Computed values

CuScHfS$_4$ (No. 74), point defect Sc$_\text{Hf}$ by DD-RSH-CAM => acceptor ionization energy (1-/0) 0.01 eV, (1-/0) level's depth below the conduction band minimum 1.18 eV
MgSnN2 (Pna21), N on Sn's site by HSE06 => (0/1+) level relative to the valence band maximum 1.84 eV, donor ionization energy (0/1+) 0.43 eV
LaCuOS (lanthanum copper oxysulfide) (No. 129), point defect F$_\text{S}$ by HSE06 => (1-/1+) level relative to the valence band maximum 1.53 eV, (1-/1+) level's depth below the conduction band minimum 1.37 eV
KTaS$_5$ (No. 14), point defect N$_\text{S}$, Wyckoff position 4e at (0.11, 0.73, 0.74) by r2SCAN with HSE06 band edges => acceptor ionization energy (1-/0) 1.11 eV, (1-/0) level's depth below the conduction band minimum 1.32 eV
Be2Te7Cl6 (Pnnm), interstitial H by HSE06 (remark: further charges may be stable) => (1-/1+) level relative to the valence band maximum 0.99 eV, (1-/1+) level's depth below the conduction band minimum 0.81 eV
Bi$_3$(TeO$_6$)(BO$_3$) (No. 173), point defect Co$_\text{Te}$ by HSE06 => (1+/2+) level relative to the valence band maximum 0.04 eV, (1+/2+) level's depth below the conduction band minimum 3.99 eV, (2-/1+) level relative to the valence band maximum 0.89 eV, (2-/1+) level's depth below the conduction band minimum 3.14 eV, (3-/2-) level relative to the valence band maximum 1.56 eV, (3-/2-) level's depth below the conduction band minimum 2.47 eV
CdTe (cadmium telluride), point defect Cu$_\text{i}$ by r2SCAN+rVV10 with HSE06 band edges => (0/1+) level relative to the valence band maximum 1.56 eV, donor ionization energy (0/1+) 0.01 eV
monoclinic HfO2 (P21/c), Ba on Hf's site by r2SCAN (remark: the host may rearrange around Ba_Hf(+1); a lower state of Ba_Hf(+1) may be missing; the host may rearrange around Ba_Hf(0)) => (0/1+) level relative to the valence band maximum 0.14 eV
ordered Mg$_{0.5}$Zn$_{0.5}$Te (No. 115), point defect Li$_\text{Mg}$ by r2SCAN+rVV10 with HSE06 band edges (remark: further charges may be stable) => acceptor ionization energy (1-/0) 0.38 eV, (1-/0) level's depth below the conduction band minimum 2.17 eV
Zn2SiO4-III (Pnma), P on Si's site by DD-RSH-CAM => (0/1+) level relative to the valence band maximum 6.93 eV, donor ionization energy (0/1+) 0.12 eV
tetragonal lanthanum oxyfluoride (No. 129), point defect V$_\text{F}$ by DD-RSH-CAM (remark: further charges may be stable) => (0/1+) level relative to the valence band maximum 5.51 eV, donor ionization energy (0/1+) 2.55 eV, acceptor ionization energy (1-/0) 6.44 eV, (1-/0) level's depth below the conduction band minimum 1.62 eV
SrCaSi (No. 62), point defect B$_\text{Si}$ by HSE06 (remark: further charges may be stable) => (0/2+) level relative to the valence band maximum 0.28 eV, (0/2+) level's depth below the conduction band minimum 0.57 eV, acceptor ionization energy (1-/0) 0.63 eV, (1-/0) level's depth below the conduction band minimum 0.23 eV
ordered Hf$_{0.5}$Zr$_{0.5}$O$_2$ (No. 7), point defect V$_\text{O}$, atomically ordered alloy by HSE06 => (1+/2+) level relative to the valence band maximum 3.74 eV, (1+/2+) level's depth below the conduction band minimum 1.85 eV, (0/1+) level relative to the valence band maximum 3.85 eV, donor ionization energy (0/1+) 1.73 eV, acceptor ionization energy (1-/0) 5.10 eV, (1-/0) level's depth below the conduction band minimum 0.48 eV
β-silicon nitride (No. 176), point defect C$_\text{N}$ by PBE0 => (0/1+) level relative to the valence band maximum 1.50 eV, acceptor ionization energy (1-/0) 2.44 eV
ZnAlSbTe (No. 160), point defect V$_\text{Te}$ by HSE06 (remark: further charges may be stable) => (0/2+) level relative to the valence band maximum 0.63 eV, (0/2+) level's depth below the conduction band minimum 1.42 eV, (2-/0) level relative to the valence band maximum 1.42 eV, (2-/0) level's depth below the conduction band minimum 0.63 eV
CaMgSi (Pnma), N on Si's site by r2SCAN with HSE06 band edges => (0/1+) level relative to the valence band maximum 0.08 eV, donor ionization energy (0/1+) 0.21 eV